AgLaSrSSe$_2$ (Cmcm) was studied in HSE06, where its calculated minimum direct band gap equals 2.750 eV. Sc4InAl (P-6m2) was studied in PET-MAD-S 1.6 (machine-learned potential), where its lowest optical phonon frequency at Γ (imaginary shown as negative) equals 76.03 cm⁻¹. Within LDA, Sn$_3$CdS$_4$ (P4/mmm) (using the CdSn$_3$Se$_4$ cell parameters) is found to have a lowest optical phonon frequency at Γ (imaginary shown as negative) of -106.6 cm⁻¹. Within r2SCAN, InPdAgSc (F-43m) is found to have a V/N of 18 Å³/atom.